Crystal & Symmetry & System & Method & Remark & Result \\
\hline
NaMgCuF6 & P312 & neutral Cu interstitial, 27-atom cell, from the pure elements & PBEsol & - & formation energy E$_f$ -1.55 eV \\
Ca6ZnAl & I4/mmm & (100) surface, 13.2 Å film & WC & doubtful & D(E) averaged from about 0.2 eV below to about 0.2 eV above E$_F$ 0.986 states/eV per atom \\
L12 CrPt3 & Pm-3m & Zr substituting for Pt, 1 in 24 & HISS & - & D(E) averaged from about 0.4 eV below to about 0.4 eV above E$_F$ 0.404 states/eV per atom; electron spin polarization in an energy window around E$_F$ 4.65 %; largest atomic spin magnetic moment 3.499 Bohr magnetons \\
Ga$_3$NiRh$_2$ & P4/mmm & - & optB88-vdW & - & D(E) averaged from about 0.4 eV below to about 0.4 eV above E$_F$ 0.464 states/eV per atom \\
Ga2AlPSb2 & P1 & Sn substituting for P (next to 3 Al and 1 Ga), 1 in 6 & PET-OMat-S (machine-learned potential) & - & substitution energy E$_{sub}$ 1.23 eV \\
CuRhV$_6$ & Pm-3 & Fe$_\text{Rh}$, 1 in 4 & HSE06 & - & D(E) averaged from about 0.4 eV below to about 0.4 eV above E$_F$ 0.661 states/eV per atom \\
EuCrO4 & I41/amd & (110) surface, 10.3 Å film & HISS & - & E$_{vac}$ − E$_{VBM}$ 7.17 eV \\
Si4TeS7 & P1 & - & r2SCAN+D3(BJ) & - & average distance d$_{avg}$ from Te to the 2 nearest atoms 2.486 Å \\
WTa$_2$Si$_2$ & P4/mbm & Ta$_\text{W}$ (q = 0), 30-atom cell & HSE06 & - & D(E) averaged from about 0.4 eV below to about 0.4 eV above E$_F$ 0.413 states/eV per atom \\
AlGaZn$_2$Zr$_2$ & P-6m2 & - & rev-vdW-DF2 & - & D(E) averaged from about 0.2 eV below to about 0.2 eV above E$_F$ 0.381 states/eV per atom \\
Au$_2$Ca$_3$SrO$_4$Cl$_2$ & Pm & - & SevenNet-l3i5 (machine-learned potential) & - & volume 20.2 Å³ per atom \\
Ir$_2$La$_3$ & R-3 & Sr$_\text{La}$ (10-fold site), 5.56% Sr & r2SCAN & - & lattice parameter along the a axis 8.952 Å; cell length c 17.42 Å; avg. dopant–NN distance (10 neighbors) 3.325 Å; relative change in mean atomic volume 0.300 % \\
Tl3In2I5 & C2/m & - & MS-B86bl & doubtful: it includes the strain energy of another functional's geometry & heat of formation -0.54 eV/atom \\
Al$_2$AgTi & I-4m2 & - & EAM (force field) & doubtful: it relaxed to a cell whose proportions differ from the given one's by over 8%; without LO-TO splitting & highest Γ-point phonon frequency 264 cm⁻¹ \\
Y$_3$Ca$_2$S$_6$ & C2/m & Cl$_\text{S}$ (site 2 of 2), 1 in 18 & LDA & - & D(E) averaged from about 0.4 eV below to about 0.4 eV above E$_F$ 0.298 states/eV per atom \\
Y2Ru4BCP2 & C2/m & - & r2SCAN & - & heat of formation -0.82 eV/atom \\
Tl2RuCl2Br4 & C2/m & - & BLYP+SOC & - & theoretical band-gap energy 0.00 eV \\
Ge$_8$SSe$_3$Te$_4$ & Pm & Te$_\text{Se}$ (q = 0) (site 2 of 3), 32-atom cell, from the pure elements & r2SCAN+rVV10 & - & formation energy E$_f$ 0.35 eV \\
Au$_5$PdCa$_8$ & I-4 & N$_\text{i}$ (q = 0), 28-atom cell & PBEsol & - & D(E) averaged from about 0.4 eV below to about 0.4 eV above E$_F$ 0.517 states/eV per atom \\
ordered CdSe$_{0.75}$Te$_{0.25}$ & Amm2 & Se$_\text{i}$ (q = 0), 32-atom cell, from the pure elements & MS0 & doubtful: it includes the strain energy of another functional's geometry & formation energy E$_f$ 1.23 eV \\
MgSc3In2 & - & (110) film, about 8 Å thick & HSE06 & - & workfunction 4.06 eV \\
Sc$_2$BaSe$_4$O$_{12}$ & P-1 & O$_\text{i}$ (q = 0), 38-atom cell, from the pure elements & PBEsol & - & formation energy E$_f$ 0.03 eV \\
Ba$_2$GeBi$_2$ & C2/m & Sr$_\text{Ba}$ (10-fold site), 1 in 12 & r2SCAN+D3(BJ)-ATM & - & substitution energy E$_{sub}$ 0.41 eV \\
NiCo$_2$Ta & - & film, in (100) orientation,, about 9 Å thick, with Ru for the outermost Co & PBEsol & - & magnetic moment per atom 0.24 μB per atom \\